r2SCAN gives a neutral missing N atom (v<sub>N</sub>) (site 6 of 16) in Si<sub>2</sub>GeN<sub>4</sub> [P1] (28-atom supercell, referenced to the pure elements) (remark: doubtful) an E<sub>form</sub> of 6.04 eV.
PBEsol predicts that a neutral N vacancy (next to 3 Sc and 3 Y) in YScGaN3 [P3m1] (24-atom cell, from the pure elements) has an E<sub>form</sub> of 4.19 eV.
SevenNet-l3i5 (machine-learned potential) predicts that a neutral missing Te atom (v<sub>Te</sub>) in a sheet of Sc<sub>2</sub>SeTe<sub>2</sub> (35-atom supercell, referenced to the pure elements) has an E<sub>form</sub> of 1.54 eV.
MACE-MPA-0 (machine-learned potential) gives a neutral Li antisite on the Nb site (Li<sub>Nb</sub>) in NbLi<sub>4</sub>KO<sub>5</sub> [P-1] (44-atom supercell, referenced to the pure elements) an E<sub>form</sub> of 11.14 eV.
PBEsol gives a neutral Mg antisite on the Ta site (Mg<sub>Ta</sub>) in MoTaMg<sub>2</sub>O<sub>6</sub> [R3] (40-atom supercell, referenced to the pure elements) (remark: not the ground state; doubtful) an E<sub>form</sub> of -0.23 eV.
PBEsol gives a neutral missing S atom (v<sub>S</sub>) in NiSbS [P2<sub>1</sub>3] (24-atom supercell, referenced to the pure elements) an E<sub>form</sub> of 2.07 eV.
RPBE predicts that a neutral W antisite on the Si site (W<sub>Si</sub>) in WSiC<sub>2</sub> [P6<sub>3</sub>mc] (32-atom supercell, referenced to the pure elements) (remark: doubtful: it includes the strain energy of another functional's geometry) has an E<sub>form</sub> of 1.41 eV.
LDA gives a neutral Al vacancy (next to 8 Al and 4 Ta) in TiTaAl6 [P4/mmm] (32-atom cell, from the pure elements) (remark: doubtful: it includes the strain energy of another functional's geometry) an E<sub>form</sub> of 2.59 eV.
rev-vdW-DF2 predicts that a neutral Cr interstitial in GeCrTe3 [R-3] (30-atom cell, from the pure elements) has an E<sub>form</sub> of 0.90 eV.
r2SCAN gives a neutral missing Ti atom (v<sub>Ti</sub>) (site 2 of 2) in Ti<sub>3</sub>GeO<sub>8</sub> [P2/m] (48-atom supercell, referenced to the pure elements) (remark: doubtful: it includes the strain energy of another functional's geometry) an E<sub>form</sub> of 15.96 eV.
r2SCAN+rVV10 gives a neutral missing Nb atom (v<sub>Nb</sub>) (site 2 of 4) in Nb<sub>5</sub>TaC<sub>6</sub> [P-6] (36-atom supercell, referenced to the pure elements) (remark: doubtful: it includes the strain energy of another functional's geometry) an E<sub>form</sub> of 6.61 eV.
MACE-MPA-0 (machine-learned potential) predicts that a neutral W vacancy in WP [P-6m2] (36-atom cell, W-rich) has an E<sub>form</sub> of 1.01 eV.